Within r2SCAN, Cu$_{2}$InAlSe$_{4}$ (space group Ama2) is found to have an energy relative to the I$\bar{4}$2m ordering of 35.66 meV/atom.
Within PBEsol, PtPdSb$_{4}$ (space group R$\bar{3}$m) is found to have a volume of 23.3 Å³/atom.
YNbO4 (space group P-4m2) was studied in G0W0+BSE, where its binding energy of the first direct exciton equals 0.395 eV, its lowest bright exciton energy equals 3.296 eV and its n(589 nm) with excitonic effects equals 2.520.
Within PET-OMat-S (machine-learned potential), Ag$_{3}$NbS$_{2}$Se$_{2}$ (space group Cmm2) is found to have a softest optical mode frequency at q = 0 (negative if unstable) of 44.23 cm-1.
silver orthotellurate (space group R$\bar{3}$) was studied in SevenNet-0 (machine-learned potential) (remark: doubtful: it relaxed to a cell whose proportions differ from the given one's by over 8%), where its heat of formation equals -0.42 eV/atom.
CaC2 (space group I4/mmm) (-2.4% biaxial strain in the (110) plane) was studied in PBE0, where its calculated band-gap energy equals 2.94 eV.
Within PBEsol+D3, SbS (space group P-3m1) (+0.5% biaxial strain in the (0001) plane) (remark: doubtful: it relaxed to a cell whose proportions differ from the given one's by over 8%) is found to have an E$_{strain}$ of 0.368 meV/atom and an average of the two in-plane principal stresses (tension taken as positive) of 0.468 GPa.
Within PET-OMat-S (machine-learned potential), TiWMoCo$_{5}$ (space group Amm2) is found to have a volume of 12.3 Å³/atom.
ScPt$_{5}$Sb (space group P4/mmm) was studied in PBEsol+SOC, where its DOS within ~0.2 eV of E$_{F}$ equals 0.171 states/eV per atom.
VSnNbS$_{6}$ (space group R3) was studied in r²SCAN+D3(BJ), where its net magnetization equals 0.14 μB per atom.
disodium selenate (space group Cmcm) (uniaxial strain ∥ [010]: +1.5%, transverse dimensions constant) was studied in LDA, where its conduction-band effective mass equals 0.52 m₀.
HfTi3Si4 (space group Pmmm) (-1% uniaxial strain along [100]) was studied in r2SCAN, where its volume equals 15.1 Å³/atom.